Task: estimate the hybrid DFT (HSE06) result for a Si interstitial (Si_i) in moganite (silicon(IV) oxide).
Answer: transition level above valence band (-1/-2) 6.33 eV and transition level below conduction band (-1/-2) 1.44 eV

Task: estimate the r2SCAN with HSE06 band edges result for a Mg atom occupying a La lattice site (Mg_La) in La3Cu3Sb4 (I-43d, no. 220) (in the growth that favours it most).
Answer: formation energy with Fermi level at valence band top (charge 0) 1.28 eV and formation energy with Fermi level at valence band top (charge -1) 1.30 eV

Q: What does r2SCAN with HSE06 band edges give for O vacancy in Na2CaZrSi2O7F2 (P21/c) (site 4e at 0.13 0.52 0.23, in the growth that favours it most) (remark: further charges may be stable)?
A: The formation energy with Fermi level in mid gap is 0.47 eV.

Task: estimate the r2SCAN+rVV10 result for a (001) slab of CuVO4 (Imma, no. 74) (terminated by 2 O over V, from the bulk band edges).
Answer: ionization energy 7.85 eV

Task: estimate the r2SCAN+rVV10 with HSE06 band edges result for a Se-on-S antisite defect (Se_S) in ordered CdSe0.5S0.5 (P3m1, no. 156) (in the growth that favours it most).
Answer: formation energy with Fermi level in mid gap 0.01 eV

Task: estimate the r2SCAN+U result for a (11-2) slab of MnFeF5 (C2/c, no. 15) (terminated by 2 F over F).
Answer: surface energy 0.40 J/m²

Task: estimate the r2SCAN with HSE06 band edges result for an interstitial H atom (H_i) in ordered Ga0.5Al0.5P (I-42d, no. 122) (in the growth that favours it most).
Answer: formation energy with Fermi level in mid gap 2.20 eV

Task: estimate the r2SCAN+rVV10 result for the (100) surface of Sn3Se4 (C2/m) (ending in half a plane of Sn over 2 Se).
Answer: tensile surface stress averaged over directions 0.6 N/m

Task: estimate the r2SCAN+rVV10 result for a (001) slab of EuUI6 (C2/c, no. 15) (terminated by 3 I over EuU).
Answer: outer atoms move out from slab middle (I) 0.00 Å

Task: estimate the DFT (r2SCAN) result for a (011) slab of Hf2N2S (Immm, no. 71) (terminated by N over Hf).
Answer: surface energy 1.03 J/m²

Q: What does r2SCAN with HSE06 band edges give for a N atom occupying an O lattice site (N_O) in dithorium oxide phosphate (Th2O(PO4)2) (Cmce, no. 64) (site 16g at 0.17 0.18 0.42)?
A: The unpaired electrons (charge +3) is 0.00, the unpaired electrons (charge +2) is 1, the unpaired electrons (charge +1) is 0.00, the unpaired electrons (charge 0) is 1 and the unpaired electrons (charge -1) is 0.00.

Task: estimate the r2SCAN+U result for a random solid solution of V0.625Ti0.375O2 (Pmma, no. 51) (remark: The cell didn't keep the structure that is given, since the atoms of one kind of site moved 0.15 Å together, so its values are those of a distorted form).
Answer: formation energy -2.76 eV per atom

Task: estimate the DFT (r2SCAN) result for a (001) slab of SrMg11Ag (C2/m, no. 12) (terminated by SrMg2 over 2 Mg).
Answer: work function 3.15 eV

Q: What does DFT (r2SCAN) give for the (110) surface of Zn3MoN4 (Pmn21) (ending in Zn over N and Zn, from the bulk band edges)?
A: The electron affinity is 3.12 eV.

Q: What does r2SCAN+rVV10 give for a random solid solution of W0.85Pt0.15Se2 (P6_3/mmc, no. 194) (remark: The cell didn't keep the structure that is given, since its atoms moved up to 1.4 Å from their sites, so its values are those of a distorted form)?
A: The volume is 21.4 Å³ per atom.

Task: estimate the hybrid DFT (HSE06) result for a vacancy–Ba defect pair (V_O–Ba_Hf) in monoclinic hafnium(IV) oxide.
Answer: metastable transition level above valence band (+1/0) 0.68 eV and metastable transition level below conduction band (+1/0) 5.01 eV